With HSE06, we obtain for the (Vac_N–Zn_Al) defect complex in AlN (charge +1, spin 1/2, about Cs symmetry, nucleus: N with 4 Al at 1.84 to 1.92 Å, 1.84 Å from the atom with the most spin, mean of 2 alike) an isotropic ¹⁴N hyperfine coupling a of 5.09 MHz, an axial ¹⁴N hyperfine coupling b (A∥ = a + 2b) of 1.27 MHz, a quadrupole coupling eQVzz/h of ¹⁴N of 0.38 MHz, a field-gradient asymmetry η of 0.48, a net spin on the atom (in its Voronoi cell) of 0.025 electrons and a net s spin on the atom (in its PAW sphere) of 0.002 electrons.